Calculated properties

Calculations on polar α-In2Se3-type monolayer Ga2Se3 covered with a monolayer of BN (√7×√7 on √3×√3 cells, rotated by 11°, the polar layer strained to fit, the polar layer's dipole towards BN, which lies on its fourfold side) with rev-vdW-DF2 (remark: not checked against measurements) yield an Ev vs. top-surface vacuum level of -4.990 eV and a CBM energy referenced to the top-surface vacuum level of -4.113 eV.
With CCSD(T)//ωB97X-D3(BJ), we obtain for the electron-attachment-induced fragmentation of vapor-phase SnH2F2 into SnHF2⁻ and neutral H (remark: not checked against measurements) a thermochemical onset at 0 K of 0.11 eV.
With RPBE on rescaled r²SCAN geometries, we obtain for the V_Si–B complex in Ni3Si (space group Pm-3m, cubic) (B in 12-fold Ni coordination) (remark: not checked against measurements) a ZPE-uncorrected E_bind(B_i–vacancy) with attraction taken as positive of 1.78 eV and a trapping energy of interstitial boron at the vacancy (positive if trapping is favourable, including r2SCAN zero-point energy) of 1.89 eV.
Calculations on one Cl atom on free-standing graphene with a six-atom hole (one ring) whose 6 rim atoms each carry one H with transition-state theory on rev-vdW-DF2 on r²SCAN+rVV10 geometries (remark: not checked against measurements; rough, by a factor of ten or more; no tunnelling) yield a base-10 logarithm of the through-sheet barrier-crossing rate in s⁻¹ (from the landing position, 25 °C) of -14.4 and a base-10 logarithm of the through-sheet barrier-crossing rate in s⁻¹ (from the landing position, 400 °C) of 0.2.